DFT results

According to r²SCAN, interstitial titanium in wurtzite InN (P63mc, #186) has a nearest-neighbour Ti–N distance, charge state +4 of 1.90 Å. According to r²SCAN, Ti on Y's site in YAl3N4 (Cm) (an ordered alloy) has a nearest-neighbour Ti–N distance, charge state 0 of 1.95 Å and a Ti dopant offset from the lattice site at q = 0 of 0.01 Å.